First-principles data

Formula  Symmetry  System  Functional  Result  measured
CaTi2O4  Cmcm  -  r²SCAN+U+rVV10  largest atom-resolved magnetic moment 0.63 μB; magnetization 0.00 T; energy of the lowest non-ferromagnetic order relative to the ferromagnetic state -116 meV per magnetic atom  -
half-Heusler YNiBi  -  compare: mixture  RPBE against the same mixture  RPBE formation energy with respect to the mixture of competing phases -65 meV atom⁻¹  -
tetragonal TlCoO2  I-42d  -  r²SCAN+U  calculated E_gap 0.8 eV  -
tetragonal Cs2AgPdCl5  P4/mmm  -  r2SCAN  average volume per atom 30 Å^3/atom  -
monoclinic LiBi2AuSe4  C2/c  -  r²SCAN+rVV10  density 7.68 g/cm³; E_hull (compound itself excluded from the hull) 40 meV atom⁻¹; cohesive energy per atom 3.19 eV atom⁻¹  -
tetragonal Ti3Ga4  I4/mmm  -  PBEsol  heat of formation -0.5 eV atom⁻¹  -
orthorhombic gallium(II) sulfide (GaS)  Pnnm  -  r2SCAN  density 3.70 g/cm³; E_hull (compound itself excluded from the hull) 66 meV atom⁻¹; cohesive energy per atom 3.61 eV atom⁻¹  GaS (P63/mmc): density 3.8 g/cm³
La2Cu2O5  Pbam  double counting: following, kelvin: 600  PBEsol+DMFT at 600 K, paramagnetic  largest persistent on-site moment along one axis in the paramagnetic DMFT solution 0.8 μB; largest equal-time local moment along one axis in DMFT 0.92 μB  -